Simulation summary

DFT (PBEsol) predicts that C40 TaSi₂ (-1.5% isotropic strain within the (0001) plane) has a density of states within about 0.2 eV of the Fermi level of 0.392 states/eV per atom, an energy relative to the unstrained cell of 9.551 meV/atom and a mean in-plane stress, positive in tension of -7.109 GPa.
DFT-LDA gives AlNi₂Mn (P4/mmm) a density of states within about 0.2 eV of the Fermi level of 0.642 states/eV per atom, a mean Fermi velocity of 2.846 10⁵ m/s, a spin polarisation near the Fermi level of -41.77 % and a largest spin moment on one atom of 3.102 μB.
DFT (r2SCAN) predicts that Zr2Ru3PdSi2Ge (Amm2) (remark: doubtful: the average over energy may be far from the value at the Fermi level itself, and can even change the other way) has a density of states within about 0.2 eV of the Fermi level of 0.605 states/eV per atom.
DFT (PBEsol) gives Ag₅ZrMg₄ (P4/mmm) ((110) biaxial strain, ε_∥ = +1%, ε_⊥ = 0) a density of states within about 0.2 eV of the Fermi level of 0.479 states/eV per atom, an energy relative to the unstrained cell of 2.017 meV/atom and a mean in-plane stress, positive in tension of 1.769 GPa.
DFT (r2SCAN) predicts that Hf2Zr6ON (Fm-3m) (+1% uniaxial strain along [110], other dimensions held) has a density of states within about 0.2 eV of the Fermi level of 0.781 states/eV per atom, an energy relative to the unstrained cell of 1.381 meV/atom and a uniaxial stress, positive in tension of 2.406 GPa.
HISS+SOC gives Sn₄Ta₂Sc (I4/mmm) a density of states within about 0.2 eV of the Fermi level of 0.601 states/eV per atom.
optB88-vdW gives Co₂Pt₂Mo₃Ta (Fmm2) a density of states within about 0.2 eV of the Fermi level of 0.708 states/eV per atom.
HSE12s predicts that GaIr₂Ti (I4/mmm) (under uniaxial strain of -2% in the [001] direction) has a density of states within about 0.2 eV of the Fermi level of 0.189 states/eV per atom, a mean Fermi velocity of 8.881 10⁵ m/s, an energy relative to the unstrained cell of 5.470 meV/atom and a uniaxial stress, positive in tension of -6.210 GPa.
DFT (r2SCAN) predicts that Re₅Ta₄Ti (P4/mmm) has a density of states within about 0.2 eV of the Fermi level of 0.456 states/eV per atom, a shear modulus (Hill average) of 135.3 GPa, a Young's modulus (Hill average) of 350.0 GPa, an elastic constant C11 of 495.1 GPa, an elastic constant C12 of 178.3 GPa and an elastic constant C13 of 176.4 GPa.
BEEF-vdW gives NiMo₄Cr (P3m1) (cell parameters taken from WMo₄Ni) a density of states within about 0.2 eV of the Fermi level of 1.178 states/eV per atom, a spin polarisation near the Fermi level of -6.64 % and a largest spin moment on one atom of 0.945 μB.
DFT (r2SCAN) gives Ti₆C (P3̄1m) (cell parameters taken from Sc₆C) a density of states within about 0.2 eV of the Fermi level of 1.073 states/eV per atom, an elastic constant C11 of 30.96 GPa, an elastic constant C12 of 17.39 GPa, an elastic constant C13 of -33.64 GPa, an elastic constant C33 of 2.53 GPa and an elastic constant C44 of 18.42 GPa.
DFT (PBEsol) predicts that NiFe₂ (Immm) (+2% isotropic strain within the (010) plane) has a density of states within about 0.2 eV of the Fermi level of 0.843 states/eV per atom, a mean Fermi velocity of 3.067 10⁵ m/s, a spin polarisation near the Fermi level of -59.53 %, a largest spin moment on one atom of 2.607 μB, an energy relative to the unstrained cell of 2.693 meV/atom and a mean in-plane stress, positive in tension of 1.956 GPa.
rVV10 gives CmPt₂ (Fd3̄m) (+1% strain along the [111] axis, no transverse cell relaxation) a density of states within about 0.2 eV of the Fermi level of 0.485 states/eV per atom, a spin polarisation near the Fermi level of 0.31 % and a largest spin moment on one atom of 6.719 μB.
DFT (r2SCAN) gives CaTiSe3 (Pm-3m) a density of states within about 0.2 eV of the Fermi level of 0.341 states/eV per atom.
hybrid DFT (HSE06) gives Bi₂NiU (P4/nmm) (remark: not the ground state) a density of states within about 0.2 eV of the Fermi level of 0.456 states/eV per atom, a spin polarisation near the Fermi level of 29.42 % and a largest spin moment on one atom of 2.409 μB.
HLE17 gives Ge₇Si₂C (R3m) (at p = 12 GPa) a density of states within about 0.2 eV of the Fermi level of 0.056 states/eV per atom.
mBEEF predicts that FeW₂B₂ (P4/mbm) (+1.5% strain along the [001] axis, no transverse cell relaxation) has a density of states within about 0.2 eV of the Fermi level of 0.409 states/eV per atom, a spin polarisation near the Fermi level of -16.57 % and a largest spin moment on one atom of 1.889 μB.
OFR2 gives ZnNi₃La₂Sb₄ (P4̄m2) (under uniaxial strain of +0.5% in the [110] direction) (remark: doubtful: the average over energy may be far from the value at the Fermi level itself, and can even change the other way) a density of states within about 0.2 eV of the Fermi level of 0.397 states/eV per atom.
DFT (PBEsol) predicts that BiSnCu (R3̄m) (remark: doubtful) has a density of states within about 0.2 eV of the Fermi level of 0.375 states/eV per atom.
DFT (PBEsol) gives GaFe₅ (P4/mmm) a density of states within about 0.2 eV of the Fermi level of 1.164 states/eV per atom, a spin polarisation near the Fermi level of -9.99 %, a largest spin moment on one atom of 2.233 μB, a magnetocrystalline anisotropy (positive for an easy axis) of -0.020 meV/atom, a magnetocrystalline anisotropy per volume (positive for an easy axis) of -0.280 MJ/m³ and an orbital moment of the most magnetic element of 0.050 μB.
DFT (r2SCAN) predicts that Nb₄Zr (C2/m) has a density of states within about 0.2 eV of the Fermi level of 1.492 states/eV per atom.
hybrid DFT (HSE06) predicts that Ga₂PdPtSc₂ (P6̄m2) (cell parameters taken from Ti₂PtPdGa₂) has a density of states within about 0.2 eV of the Fermi level of 0.266 states/eV per atom.
hybrid DFT (HSE06) predicts that Rh₅Co₃ (P4/mmm) (cell parameters taken from Co₃Pd₅) has a density of states within about 0.2 eV of the Fermi level of 0.539 states/eV per atom, a spin polarisation near the Fermi level of -49.78 % and a largest spin moment on one atom of 2.319 μB.
DFT (r2SCAN) gives Ni₃Ba₂O₅ (Immm) (cell parameters taken from Ba₂Cu₃O₅) a density of states within about 0.2 eV of the Fermi level of 0.284 states/eV per atom and a spin polarisation near the Fermi level of -7.31 %.